[HSE06+D3(BJ)] Zr2TiTaS8 (P-3m1): calculated electronic band gap = 0.00 eV
[r²SCAN] FeSeO (P21/c), -2.4% biaxial strain in the (100) plane: calculated direct band gap = 1.222 eV
[rVV10] Ta2Se5 (Pmmn): orientationally averaged effective hole mass (harmonic average) = 0.743 m_0
[r2SCAN+rVV10] Ca2NiN2 (C2/m), uniaxial [010] strain of +1%, laterally clamped: near-Fermi-level density of states (DOS, window half-width ≈ 0.2 eV) = 0.249 states/eV per atom, strain energy per atom = 0.976 meV atom⁻¹, σ_uniaxial (tensile > 0) = 2.077 GPa
[SCAN+rVV10] HfCo2Ga (P42/mmc) (remark: doubtful: it includes the strain energy of another functional's geometry): E − E(Fm-3m ordering) = 146.6 meV atom⁻¹
[r²SCAN] RhPt8 (I4/mmm), uniaxial [001] strain of +1.5%, laterally clamped: mean nearest-neighbour distance = 2.758 Å, minimum first-shell distance around Pt = 2.753 Å, first-shell Pt bond distance (max.) = 2.820 Å
[SOGGA] Rb2I3BrF2 (Cmcm), Amm2 ordering, 50% unlike pairs: orientationally averaged effective hole mass (harmonic average) = 1.345 m_0
[GGA-PBEsol] Lu2SiSe (R-3m), using the Sc2SiSe cell parameters: near-Fermi-level density of states (DOS, window half-width ≈ 0.2 eV) = 0.272 states/eV per atom, mean Fermi speed = 5.123 10⁵ m/s
[r²SCAN] Cd3MnS3Se (P4/mmm) (remark: not the ground state): spectral reflectance at 589 nm = 26.36 %, n(589 nm) = 3.108, n(193 nm) = 1.491, k at 193 nm = 1.924
[HSE06] ordered Ge0.8Sn0.2S0.2Te0.8 (R-3m), 0.5 GPa: calculated electronic band gap = 0.17 eV
[GGA-PBEsol] Mn3P4 (Immm): net spin moment = 0.56 μ_B/atom
[rVV10] Ag8CuSn3 (P3m1), 2 GPa: V/N = 19.8 Å^3/atom
[HSE06] CaRhIn (Pnma): calculated electronic band gap = 0.00 eV
[GGA-PBEsol] Ca2WTiO6 (C2/m): Debye temperature Θ_D from the average sound velocity = 546.7 K
[r²SCAN] Cu4CdSn (C2/m): ⟨d_NN⟩ (Cd site, 12-fold coordination) = 2.819 Å
[HSE06] Pt5InGe (P4/mmm), +1.5% biaxial strain parallel to (001), zero out-of-plane strain: near-Fermi-level density of states (DOS, window half-width ≈ 0.2 eV) = 0.354 states/eV per atom, strain energy per atom = 10.36 meV atom⁻¹, mean biaxial stress (tension positive) = 6.505 GPa
[r2SCAN+rVV10] TiRuBr6 (P-31m), +0.5% biaxial strain in the (0001) plane: strain energy per atom = 0.039 meV atom⁻¹, mean biaxial stress (tension positive) = 0.152 GPa
[r²SCAN] ordered Ta0.75Nb0.25Ru (I4/mmm), uniaxial strain ∥ [110]: -1.6%: mean transverse normal strain = 0.445 %
[GGA-PBEsol] ZrTiSi (Pnma): near-Fermi-level density of states (DOS, window half-width ≈ 0.4 eV) = 0.991 states/eV per atom
[PET-OMAD-S (machine-learned potential)] Zr2NbSb (Ama2): E_form = -0.42 eV/atom
[HSE06] Cr5Al2CN2 (R-3m) (remark: not the ground state): calculated electronic band gap = 0.00 eV
[r²SCAN] ordered In0.6Al0.4Sb0.6As0.4 (Cm), (001) plane strained biaxially by -1%: V/N = 29.5 Å^3/atom
[r²SCAN] Pb2SnHf3O9 (P4/mmm): E_form = -2.76 eV/atom
[GGA-PBEsol] Mn3Fe2Co (Cm): near-Fermi-level density of states (DOS, window half-width ≈ 0.2 eV) = 1.347 states/eV per atom, spin polarisation near the Fermi level = 29.79 %, highest spin magnetic moment among all atomic sites = 2.150 μB